Simulation summary

O-deficient site (V_O) with 2 Cl added, close to the a-Al2O3/a-InGaZnO4 interface, 0.6 Å from interface 1 on the amorphous Al2O3 side | r²SCAN (remark: one site in one model; a lower structure may be missing; its depth differs with its charge; not checked against measurements) | total energy gain from adding 2 free Cl atoms, charge state +2 throughout: 1.02 eV | binding energy of 2 Cl relative to free atoms (positive = bound), with the Fermi level at the valence band maximum of amorphous InGaZnO4: 1.02 eV